Calculated properties

Crystal	Space group	Case	Functional	Remark	Result	measured
Au3Cu2	C2/m	(001) surface, 4.5 Å film	optB88-vdW	doubtful: it includes the strain energy of another functional's geometry	surface energy γ 1.31 J m-2	Cu0.4Au0.6 (alloy): mean surface energy 0.91 J/m² (1123 K)
Ca6Mg5Al	C2/m	-	HSE06 hybrid DFT	-	density of electronic states g(E) within roughly 0.4 eV on either side of the Fermi level 0.584 states/eV per atom	-
Y5SbBi4	I4/m	-	MACE-MPA-0 (machine-learned potential)	-	arithmetic mean of the Voigt and Reuss shear moduli 31.07 GPa; isotropic Young's modulus in the Voigt–Reuss–Hill (VRH) scheme 77.88 GPa; elastic tensor component C11 112.3 GPa; elastic tensor component C12 28.73 GPa; elastic tensor component C13 17.04 GPa; elastic tensor component C33 123.9 GPa	-
InGa3As4	Pm	Te substituting for As (site 3 of 4), 1 in 16	SevenNet-0 (machine-learned potential)	-	substitution energy E_sub 0.16 eV	-
Ca2Pd2Ag	Immm	-	HSE12s+SOC	-	density of electronic states g(E) within roughly 0.2 eV on either side of the Fermi level 0.270 states/eV per atom	-
nickel oxide (NiO)	R-3m	Hf at the Ni position (HfNi), 1 in 14	optB86b-vdW+U	doubtful	net magnetic moment of the simulation cell (spin only) 0.368 μ_B; largest atomic spin magnetic moment 1.663 μ_B	-
YbRu2Si2	I4/mmm	-	HSEsol	-	density of electronic states g(E) within roughly 0.2 eV on either side of the Fermi level 0.275 states/eV per atom	-
Y2CF2	P-3m1	(11-20) surface, 9.1 Å film	HSE06 hybrid DFT	-	calculated minimum direct band gap 1.633 eV	-